Formula & Space group & Case & Theory & Cell volume per atom [Å^3/atom] \\
\hline
Ba$_2$N$_2$H & C2/c, No. 15 & (001) plane strained biaxially by +2% & BEEF-vdW & 22.1 \\
Au3VTe4 & P-43m & - & rev-vdW-DF2 & 30.7 \\
Mo$_3$ZrTi$_4$C$_4$ & R3m, No. 160 & - & BEEF-vdW & 13.4 \\
Zr2Pt2PbSi & R3m & - & r2SCAN meta-GGA & 20.8 \\